Simulation summary

- In2SiF6 (No. 69): r2SCAN+rVV10 effective mass of electrons 1.00 m0
- Ni5Cu2Zn (No. 139): DFT-r2SCAN first-neighbor distance r(Ni–Ni) 2.48 Å, nearest-neighbour bond length d(Ni–Zn) 2.48 Å, nearest-neighbour bond length d(Ni–Cu) 2.49 Å
- bismuth sulfate (No. 148): DFT-r2SCAN ρ 4.07 g/cm³; vs experimental value: Bi2(SO4)3 (phase not stated): density = 5.08 g/cm³
- Y2Rh5AgB2 (No. 127): DFT-r2SCAN free-carrier plasma energy without interband screening 4.12 eV, lowest principal unscreened plasma frequency 2.93 eV, lowest volume plasmon energy Ep 12.61 eV, −ε′/ε″ (633 nm) 0.21, solar absorptance αs (opaque) 43 %, visible light transmittance of a 10 nm film 26 %
- Rh4Si3Sb (No. 6): DFT-r2SCAN L* value 75, a* coordinate in CIELAB color space 0.00, b* (CIELAB color) -1, CIELAB chroma C* 1
- La8Ru2Ir3 (No. 12): DFT-r2SCAN DOS(EF) 0.53 per eV per atom
- NiFeSe4 (No. 12): r2SCAN+rVV10 DOS(EF) 0.47 per eV per atom
- Bi2ZnF12 (No. 2): r2SCAN+SOC r²SCAN bandgap including SOC 2.80 eV
- Cr(SO4)2 (No. 1): r2SCAN+U saturation magnetic polarisation Js 0.17 T
- C12H9ClN4OS (P-1): r2SCAN+rVV10 mean Bader charge on carbon atoms 0.41 e, mean Bader charge on hydrogen atoms 0.19 e, mean Bader charge on oxygen atoms -1.19 e, mean Bader charge on nitrogen atoms -1.31 e, mean Bader charge on sulfur atoms 0.09 e, mean Bader charge on chlorine atoms -0.25 e
- Tl3Bi2TiTe6 (No. 12): r2SCAN+rVV10 ΔEf -0.44 eV atom⁻¹
- RbHP2O6 (No. 15): DFT-HSE06 theoretical smallest valence-to-conduction band separation at the same k-point 7.24 eV, theoretical band gap including spin-orbit coupling 7.24 eV
- K2VI5 (No. 5): r2SCAN+U+rVV10 electron effective mass along [010] 1.9 m0
- Au10In3 (No. 176): DFT-r2SCAN (remark: metallic, and in good metals electrons carry most of the heat) K/μ 7.24, vl 3.11 km/s, transverse elastic wave velocity vt 1.06 km/s, mean acoustic wave velocity 1.21 km/s, characteristic Debye temperature Θ 136 K, κL,min 0.42 W/m-K
- Y4Pt3Ga (No. 25): DFT-r2SCAN yttrium 4d occupation number per atom 2.0, yttrium 4d band centre (filled states only, Fermi level at zero) -2.52 eV, platinum 5d occupation number per atom 9.0, platinum 5d band centre (filled states only, Fermi level at zero) -3.48 eV, gallium 4s occupation number per atom 1.2, gallium 4s band centre (filled states only, Fermi level at zero) -6.46 eV
- K2InTiBr6 (No. 2): r2SCAN+U+rVV10 electron DOS mass mde 6.8 m0, NC (300 K) 4.5e+20 cm⁻³, energy of the next same-spin conduction band above the lowest conduction band 0.01 eV, valence-band hole effective mass 1.5 m0, density of states effective mass of holes 2.0 m0, effective valence band density of states (300 K) 7.2e+19 cm⁻³
- Ni8Ir2Ga (No. 12), Mössbauer signal from 193Ir nuclei: DFT-r2SCAN Ir Mössbauer isomer shift with respect to iridium metal 0.82 mm/s
- Ni3Cu3Zn2B (No. 189): DFT-r2SCAN boron 2p occupation number per atom 2.8, boron 2p band centre (filled states only, Fermi level at zero) -4.74 eV
- SrNi2Ga5 (Immm): DFT-r2SCAN bulk resistivity times mean free path along the axis where the product is largest 23.1 ×10⁻¹⁶ Ω m²
- SrRhPdSn2 (No. 129): DFT-r2SCAN rhodium 4d occupation number per atom 8.5, rhodium 4d band centre (filled states only, Fermi level at zero) -2.38 eV, palladium 4d occupation number per atom 9.4, palladium 4d band centre (filled states only, Fermi level at zero) -3.29 eV, tin 5s occupation number per atom 1.5, tin 5s band centre (filled states only, Fermi level at zero) -7.60 eV
- Hf4Ni2Ga5 (No. 10): DFT-r2SCAN density of states at the Fermi energy including spin-orbit interaction 0.43 per eV per atom
- TmNiAl4 (No. 63): DFT-r2SCAN elastic stiffness constant C11 193 GPa, elastic stiffness constant C12 46.7 GPa, elastic stiffness constant C13 81.8 GPa, elastic stiffness constant C22 212 GPa, elastic stiffness constant C23 62.7 GPa, elastic stiffness constant C33 152 GPa
- Ti2V2Ni (No. 139): DFT-r2SCAN bulk resistivity times mean free path along the axis where the product is largest 20.2 ×10⁻¹⁶ Ω m²
- KCdCo2Cl8 (No. 2): r2SCAN+U+rVV10 shifted to the HSE06 gap long-wavelength refractive index 3.24, ion-clamped dielectric constant 10.5, optical constant n at 589 nm 1.64, birefringence Δn at long wavelengths 2.483, birefringence at a wavelength of 589 nm 0.258, direct optical absorption onset E_onset at 1 μm⁻¹ 0.42 eV